We ran optB88-vdW//r²SCAN+rVV10 on the reaction O-H* + MoOF4 → O-MoOF3* + HF on SiOCH, modeled as methylated amorphous SiO2 with 2.8 Si-CH3 and 1.4 OH per nm² (1.45 nm² supercell) (remark: r2SCAN+rVV10 missed its lab check on barriers; one patch of a glass that a learned potential made; the slab may have a lower form) and found that its activation barrier (from the adsorbed state) is 0.81 eV and its transition-state energy (relative to the separated reactants) is -0.07 eV.